First-principles data

baddeleyite (zirconia), nitrogen incorporated on the oxygen sublattice paired with an oxygen-site vacancy, charge 0, spin 1/2, on the O site with 4 Zr at a mean 2.21 Å and the O site with 3 Zr at a mean 2.09 Å, about C1 symmetry, nucleus: Zr with 6 O at 2.08 to 2.28 Å and 1 N at 2.21 Å, 6.23 Å from the atom with the most spin by HSE06 (remark: hardly checked against measurements for such a metal; much of the isotropic part may be the PAW potential's error; the isotropic part is numerically unsure by about 3 MHz; the orbital term is left out, and may be large; the isotropic part lacks core polarization) => smallest-magnitude principal value of the ⁹¹Zr hyperfine tensor -9.12 MHz, zirconium-91 principal hyperfine coupling (intermediate in magnitude) -9.75 MHz, zirconium-91 principal hyperfine coupling (largest in magnitude) -12.1 MHz